Simulation summary

Q: What does r²SCAN+rVV10 give for an Ag2V3S6Se(10-10) slab [No. 189] (14.1-Å-thick slab)?
A: The density of states within about 0.2 eV of the Fermi level is 0.260 states/eV per atom.

Q: What does r2SCAN meta-GGA give for Si2CGe [No. 8]?
A: The density of states within about 0.2 eV of the Fermi level is 0.063 states/eV per atom.

Q: What does HSE06 hybrid DFT give for the (101) surface of BaScAs [P4/nmm] (15.9 Å film)?
A: The density of states within about 0.2 eV of the Fermi level is 0.662 states/eV per atom.

Task: estimate the HSE06 hybrid DFT result for an Y6N5F(010) slab [No. 12] (15.5-Å-thick slab).
Answer: density of states within about 0.2 eV of the Fermi level 0.170 states/eV per atom

Task: estimate the MGGAC result for a Sc3Ru2Au(110) slab [No. 123] (9.2-Å-thick slab).
Answer: density of states within about 0.2 eV of the Fermi level 0.642 states/eV per atom

Task: estimate the HSEsol result for an ordered CoGa0.8Al0.2(110) slab [No. 123] (4.0-Å-thick slab).
Answer: density of states within about 0.2 eV of the Fermi level 0.243 states/eV per atom, spin polarisation near the Fermi level 14.81 % and largest spin moment on one atom 1.746 μB

Q: What does DFT (PBEsol) give for Sc2Pd2Ga [Immm]?
A: The density of states within about 0.2 eV of the Fermi level is 0.671 states/eV per atom.

Task: estimate the HISS result for a MoCo3Ni4(100) slab [No. 139] (8.7-Å-thick slab).
Answer: density of states within about 0.2 eV of the Fermi level 0.219 states/eV per atom, spin polarisation near the Fermi level 35.57 % and largest spin moment on one atom 2.301 μB